Simulation summary

* vacant O site near the interface of SiO$_{2}$ on both polar faces of Al$_{0.25}$Ga$_{0.75}$N, 1.4 Å deep in a-SiO$_{2}$ on N-face Al$_{0.25}$Ga$_{0.75}$N (000$\bar{1}$), interface 2, 2 Si neighbours: r2SCAN (remark: one site in one model; not converged with the cell's size; the same calculation in HSE06 missed its lab check) spacing of the (q/q−1) and (q+1/q) charge transition levels, U_eff = ε(q/q−1) − ε(q+1/q), at q = +1 -1.08 eV
* thermal ALD of Ru on Ru(10-11) from Ru(EtCp)2, then N2H4, doses: 10 Pa for 2 s then 100 Pa for 10 s, with 5 s purges: a mean-field microkinetic model on r²SCAN+rVV10//rev-vdW-DF2 (worse than guessing on published processes) (remark: this model missed its lab check; the model has no sink for the precursor's carbon, so any that stays limits growth; no growth of Ru, with solid C favoured; that may be false, as this functional puts deposition too far uphill) net Ru deposition per ALD cycle at 100 °C 0.00 atoms/nm², net Ru deposition per ALD cycle at 200 °C 0.00 atoms/nm², net Ru deposition per ALD cycle at 300 °C 0.0070 atoms/nm²
* InGaZnO$_{4}$ in non-crystalline form, reaction In-O + H2S → In-SH + H-O of one molecule with one In-O bond, at one 2.09 Å bond picked for a low transition state, with the attacked In bonded to 5 O, and the leaving O to 1 Zn and 2 In at angles of 93° and 132° to the bond, with the molecule beside it, before it reacts: r²SCAN+rVV10 (remark: a learned potential made the glass; other bonds change too) Bader effective charge of the In being attacked 1.88 e, net atomic charge of the leaving O from Bader analysis -1.24 e, Bader charge of the molecule-derived S 0.05 e, QTAIM charge of the transferred H atom -0.02 e
* the reactant complex of the gas-phase protolysis RhCl(PF3)2 + (CH3)2NNH2 → Rh(CH3N(CH3)NH)(PF3)2 + HCl, singlet: PW6B95-D3(BJ)//ωB97X-D3(BJ) (remark: not checked against measurements) ΔH_298 with respect to the isolated reactants -153.9 kJ/mol
* gaseous Y(NMe2)3, name: tris(dimethylamido)yttrium: binary-encounter-Bethe (BEB) theory on Hartree-Fock orbitals with an ωB97M-V threshold (remark: not checked against measurements) total electron-impact ionization cross section at the peak 28.2 Å², electron impact energy at maximum σ$_{ion}$ 75 eV
* diamond cubic Si in Fd-3m, Bi on Si's site next to Pt on Si's site, charge 0, spin 1/2, about Cs symmetry, nucleus: Si with 4 Si at 2.34 to 2.36 Å, 3.61 Å from the atom with the most spin, mean of 2 alike: r²SCAN on HSE06 geometries (remark: the ground state is unsure) N↑ − N↓ in the atom's Voronoi cell 0.021 electrons
* tetragonal rutile SnO$_{2}$, N interstitial migration, path: the lowest for long-range travel along one line, charge +1: r2SCAN (remark: a change of spin could lower the barrier; a rival form or path lies close; the supercell may bias an open shell's anisotropy; not checked against measurements) migration energy E$_{m}$ at ΔV/V$_{0}$ = -1.5% (hydrostatic) 1.265 eV, migration energy E$_{m}$ at ΔV/V$_{0}$ = +1.5% (hydrostatic) 1.383 eV, E$_{m}$ at -2% biaxial (001) in-plane strain 1.315 eV, E$_{m}$ at +2% biaxial (001) in-plane strain 1.327 eV, diffusion barrier for the most favourable orientation under uniaxial [100] loading, strain -1% 1.336 eV, diffusion barrier for the most favourable orientation under uniaxial [100] loading, strain +1% 1.337 eV
* cubic HfC in Fm$\bar{3}$m, cubic, Ca diffusing by the vacancy mechanism, on the Hf sublattice, in a pair with one Hf vacancy: RPBE on r²SCAN geometries (remark: not checked against measurements; an upper bound; a lower path may be missing; activation energies built on it missed their lab check) 3D migration barrier 4.94 eV, highest saddle-point energy for solute jumps, relative to the most stable solute–vacancy pair 4.06 eV
* GeS$_{2}$ in non-crystalline form, one CH4 molecule, energetically preferred site in one glass model, centered 3.13 Å from the nearest atom of the unperturbed network, closest approach H–S at 2.91 Å: r²SCAN on r²SCAN+rVV10 geometries (remark: not checked against measurements; a learned potential made the glass) gas insertion energy E$_{ins}$ (w.r.t. the free gas, negative for binding) 0.04 eV
* gaseous Co(SiH3), name: (silyl)cobalt: G0W0@ωB97X-D3(BJ)//ωB97X-D3(BJ) (remark: not checked against measurements) negative of the energy of occupied level 1 relative to vacuum, counted from the highest, degenerate levels grouped 7.5 eV, negative of the energy of occupied level 2 relative to vacuum, counted from the highest, degenerate levels grouped 8.3 eV, negative of the energy of occupied level 3 relative to vacuum, counted from the highest, degenerate levels grouped 8.5 eV, negative of the energy of occupied level 4 relative to vacuum, counted from the highest, degenerate levels grouped 9.2 eV, negative of the energy of occupied level 5 relative to vacuum, counted from the highest, degenerate levels grouped 9.8 eV, negative of the energy of occupied level 6 relative to vacuum, counted from the highest, degenerate levels grouped 10.1 eV
* hydroxyl-covered (0001) face of alpha-Al$_{2}$O$_{3}$ with 15.3 bridged OH groups/nm², band of the antisymmetric Al-C stretch of CH3 bonded to Al (the lower in wavenumber of 2 such; 2 modes per cell) at the reacting site after the step O-SiMe3* + Al2Me6 → O-Al2Me5* + SiMe4 (earlier: SiMe3(NMe2) binds at O-H and loses NMe2 as HNMe2), cell area 1.4 nm²: PBEsol (remark: not checked against measurements; the product may have lower forms; less sure, as it couples to atoms that were held) IR band intensity per simulation cell (electric field along the surface normal) 26 km/mol
* wurtzite AlN in P63mc, B on Al's site next to interstitial H, net spin 1 μB at charge 0 and 0 μB at charge -1, in a metastable form at charge -1: r2SCAN (remark: one charge is never the lowest (negative U); from an extrapolated curve; such barriers missed their lab check, and real ones can be far lower) E$_{b}$,p (classical, CC diagram, q = -1 before capture) 2.23 eV
* rearranged form of bare monoclinic HfO2(001), then modified (added HCl: 0.9 per nm²), recoil ejection of Hf from the surface, kick along the outward normal to the Hf atom, which has 5 Hf-O and 1 Hf-Cl bonds to the surface and lies 1.97 Å below the highest atom, 1.06 nm² cell at 0 K, one trajectory after a recoil of 17.58 eV, the departing fragment being the kicked atoms with any ligands that hung on them, less any that have broken away: r²SCAN molecular dynamics (remark: may be off, as the trajectory didn't conserve energy well) height gained by the departing fragment at t = 112.3 fs 3.51 angstrom, height gained by the departing fragment at t = 145.3 fs 4.01 angstrom, height gained by the departing fragment at t = 182.8 fs 4.50 angstrom, height gained by the departing fragment at t = 224.8 fs 5.01 angstrom
* [Bi(NO$_{3}$)(OH)(H$_{2}$O)$_{5}$]⁺ in aqueous solution, distorted pentagonal bipyramidal, singlet, ligand bound by 1 O; ligand, in any protonation state: nitrate: ωB97M-V/SMD//B3LYP-D4 with no outer waters E$_{HOMO}$ -10.197 eV, LUMO level (possibly a diffuse orbital) 0.510 eV, gas-to-solution transfer energy (continuum solvent model) -447.6 kJ/mol, μ (center-of-mass origin) 17.84 D
* β-Si$_{3}$N$_{4}$(0001) with surface densities of 6.0 NH$_{2}$/nm² and 6.0 NH/nm², etch step (*N)2SiF2 + HF(g) + NH3(g) → (*N)SiF3 + *NH + NH3(g) (HF breaking the Si-N back bond, with NH3 as the proton's relay; once the site has reacted with 1 HF; the site also has a dative bond to *NH2), 1.50 nm² surface cell: r²SCAN+rVV10 bond distance of the new Si–F bond in the final state 1.68 angstrom, bond distance of the new N–H bond in the final state 1.01 angstrom
* the reaction Co(iPr-amd)2(g) + 9/5 SiH(CH3)3(g) → Co(s) + 9/5 Si(CH3)3(N(C(CH3)(NCH(CH3)2))(CH(CH3)2))(g) + 2/5 HCN(g) + 6/5 CH4(g), iPr-amd: N,N'-diisopropylacetamidinate: ωB97M-V with measured sublimation enthalpies (remark: this method missed its lab check) enthalpy of reaction at 298 K -1.85 eV
* gas-phase dissociative electron attachment e⁻ + CoCp(C4H6) → Co(C4H6) + Cp⁻, ligand: butadiene: ωB97M-V//ωB97X-D3(BJ) (remark: not checked against measurements; the double hybrid and the other functionals disagree; a ground state's spin is unsure) 0 K thermochemical threshold energy 2.07 eV
* the aqueous cleavage of the Si-N bond of Si(CH3)(OH)2-NHSiH3 (a cluster model of SiCN) by HF with HCl, 3 further explicit waters, etchant at 1 mol/L, its parts already together, an alternative to the lowest path found, direct path with no adduct: ωB97M-V/C-PCM//B3LYP-D4 (remark: this method missed its lab check; ωB97M-V's Si-N barriers are far below those from measured etch rates) effective activation Gibbs energy at 25 °C (maximum rise above the lowest preceding minimum, reactants included) 31.5 kJ/mol
* slab model of the monoclinic Hf$_{0.5}$Zr$_{0.5}$O$_{2}$ (110) surface (P21/c, free-standing, 8 cation layers), Hf and Zr alternating plane by plane, 1 surface O swapped for 2 Cl apiece on each side of a cell of area 38 Å²: r²SCAN+rVV10 (remark: the same calculation in HSE06 missed its lab check; the k-mesh can miss a band edge) bulk-referenced ionization potential on the side with the higher vacuum level 8.90 eV, IE from the bulk valence band edge (lower-E$_{vac}$ face) 8.76 eV
* bare aluminum (111) substrate, band of the C-C stretch of CH bonded to two C and Ru (mixed with the bend of CH bonded to two C and Ru; the higher in wavenumber of 2 such; 2 modes per cell) at the reacting site after the step RuCp2 → Ru(C5H5)* + C5H5*, cell area 1.1 nm²: r²SCAN+rVV10 (remark: such values missed their lab check in r2SCAN+rVV10; the product may have lower forms) mean harmonic wavenumber weighted by IR intensity 1366 cm-1, harmonic vibrational frequency upon H-to-D isotopic substitution 1333 cm-1
* a-InGaZnO (In:Ga:Zn = 1:3:2), Ga atom (bonded to 4 O at 1.82 to 1.89 Å) (the higher in coupling of 2 such), quenched structure 8, no defects: LAK on r²SCAN geometries (remark: such values missed their lab check; a learned potential made the glass) nuclear quadrupole coupling constant C_Q of ⁷¹Ga 14.9 MHz
* hydroxylated anatase TiO$_{2}$(001) surface (4.7 terminal OH/nm²), surface Ti atom (bonded to 5 O, and to N of the adsorbate; 1.4 Å below the adsorbate-free surface's top heavy atom) beside intact adsorbed HfCp(NMe2)3, areal coverage of 0.78 per square nanometer: HSE06 ΔSCF on r²SCAN+rVV10 geometries (remark: its lab check passed, but had no case like this; the real surface's full reconstruction is left out; its calibration, in a metal, may not carry over; at best metastable, as a reacted form is lower; less sure, as electrons probably drifted into a level that the hole pulls down; less sure for a transition metal in a compound) Ti 2p3/2 binding energy (referenced to the vacuum level of the adsorbate-free surface, calibrated to one measured line) 463.55 eV
* Ag atom inserted into amorphous Ta$_{2}$O$_{5}$, q = +1, E$_{F}$ = E$_{g}$/2 above the VBM, average of the lowest-energy sites of all cells: PBEsol on r²SCAN geometries (remark: not checked against measurements; a learned potential made the glass; the glass settled further in some cells) solution energy referenced to bulk Ag 0.56 eV, E$_{sol}$ vs. isolated Ag atom -2.52 eV
* BN in F-43m, Mg on B's site next to a vacancy of N, charge +1, spin 1/2, about C3v symmetry, nucleus: B with 4 N at 1.55 to 1.57 Å, 2.58 Å from the atom with the most spin, mean of 3 alike: HSE06 (remark: in a test radical the isotropic part was over 25% off the all-electron value) smallest-magnitude principal value of the ¹¹B hyperfine tensor 2.52 MHz, ¹¹B principal hyperfine component A$_{2}$ (intermediate in magnitude) 2.61 MHz, ¹¹B principal hyperfine component A$_{zz}$ (largest in magnitude) 4.77 MHz, core-polarization correction to the ¹¹B Fermi-contact hyperfine coupling -0.16 MHz